{"formula": "Ba2Ca4O8Ti", "sg": "I4/mmm", "case": "lattice fixed to that of Ba2Sr4TiO8", "xc": "GGA-PBEsol", "threshold energy for strong absorption (10 per micrometer) [eV]": 3.336, "reflectivity at 589 nm [%]": 14.21, "index of refraction at 589 nm": 2.210, "extinction coefficient at 589 nm": 0.000, "index of refraction at 193 nm": 2.060, "extinction coefficient at 193 nm": 0.875}